Calculated properties

Calculations on 4H-SiC (P63mc before relaxation) with MEAM (force field) yield a total energy with respect to the R3m structure of 2.19 meV/atom.